First-principles data

crystal & symmetry & functional & VB1–VB2 splitting [eV] \\
\hline
Ba2LuSbO6 & Fm-3m & DFT-r2SCAN & 0.00 \\
KRhSeS & #160 & DFT-r2SCAN & 0.27 \\
ZnGeSe2 & R3m & r²SCAN+rVV10 & 0.63 \\
Ca10(PO4)6Se & P-3 & DFT-r2SCAN & 0.00 \\
CsUTaS₆ & #149 & r²SCAN+rVV10 & 0.35 \\
ordered BiOBr₀.₅Cl₀.₅ & #99 & r²SCAN+rVV10 & 0.16 \\
SrHgAl₂Br₈ & #148 & r²SCAN+rVV10 & 1.18 \\
C₇H₆Cu₂I₂N₂ & #14 & r²SCAN+rVV10 & 0.00 \\
In₂Sn₃F₈ & #15 & r²SCAN+rVV10 & 0.09 \\
BaBe2Si2O7 & Pmn21 & DFT-r2SCAN & 0.00 \\
Cu2HfSeS2 & C2/m & DFT-r2SCAN & 0.07 \\
Ba3PN & Pmc21 & r²SCAN+rVV10 & 0.00 \\